Calculated properties

- amorphous SiO2 with 4.1 OH per 100 Å² of surface, reaction [C2H2N3]* + Ru(EtCp)2 → EtCp* + [C2H2N3]Ru(EtCp) (Ru(EtCp)2 = bis(ethylcyclopentadienyl)ruthenium) at a full inhibitor layer of 1,2,4-triazole (bound by triazole + OH* → C2H2N3* + H2O; 3.4 per nm²), supercell area of 1.45 nm²: ωB97M-V//r²SCAN+rVV10 (remark: not checked against measurements; one patch of a glass that a learned potential made; the slab has a lower form) ΔE_rxn (separated reactants → separated products) 2.56 eV